Calculated properties

r²SCAN+rVV10 gives CsPd5TlTe2 in P4/mmm a density of 9.01 g/cm³, an energy above competing phases of -28 meV/atom, a cohesive energy of 3.90 eV/atom and a states at Fermi level of 0.35 per eV per atom. PBEsol, for the best-conducting or the mean polarisation gives potassium gold carbide (K3AuC14) in P2, #3 (wavelength: 633, thickness: 10) an energy of the lowest plasmon for the best-conducting or the mean polarisation of 1.82 eV. HSE06 gives potassium zirconium sulfide (K2ZrS3) in Cmc21, #36 a calculated least direct gap of 2.72 eV. r2SCAN gives tungsten hydride (WH2) in P63mc, #186 a calculated band gap of 0.0 eV. BEEF-vdW against the same mixture predicts that potassium yttrium beryllium selenide (KYBeSe3) in Cmcm, #63 (compare: mixture) has an energy in BEEF-vdW above the mixture of its competing phases of 42 meV per atom. HSE06 predicts that ordered BiI0.75Br0.25 in Cm, #8 has a calculated band gap of 1.2 eV. r2SCAN gives KAlSi in P4/nmm a resistivity at 300 K of a square wire 8 nm wide in r2SCAN of 89.6 μΩ cm. r²SCAN+rVV10 predicts that BrCl in Cmcm (no spin) has a calculated band gap of 1.9 eV. r2SCAN gives lithium borohydride in P213, #198 a density of 0.75 g/cm³, an energy above competing phases of 14 meV/atom and a cohesive energy of 3.21 eV/atom. When LiBH4 (Pnma) is measured, the density is 660 kg/m³, or 0.66 g/cm³ (298 K). r²SCAN+rVV10 predicts that tetragonal thallium indium ditelluride in I4/mcm, #140 has a lowest optical vibration at Γ of 22 cm⁻¹ and a top vibration frequency of 189 cm⁻¹. r²SCAN+rVV10 gives tetragonal indium sulfide a net magnetic moment of 0.0 μB per atom. PBEsol gives lanthanum hexaboride in Pm-3m, #221 a logarithmic mean energy of the phonons that couple of 28.2 meV and a product of λ and the phonons' mean square energy of 739 meV². r2SCAN gives Th3ScPb3Bi intermetallic in Pm-3m, #221 a volume of 33 Å³ per atom. r2SCAN predicts that BaGeSi in P3m1 has a density of 4.92 g/cm³, an energy above competing phases of 47 meV/atom, a cohesive energy of 4.02 eV/atom and a states at Fermi level of 0.16 per eV per atom. HSE06 gives Lu2Te3 in Fddd a calculated least direct gap of 1.10 eV and a calculated band gap with spin-orbit coupling of 0.74 eV. r²SCAN+rVV10 with independent particles and HSE06's gap predicts that cesium sodium copper arsenide (CsNa2Cu3As2) in R-3m, #166 has an electronic permittivity by independent particles of 9.39, a spread of the onset of absorption between polarisations of 1.11 eV, a limiting solar efficiency of a film 500 nm thick of 31.3 % and an absorption coefficient at 589 nm of 30.88 per μm.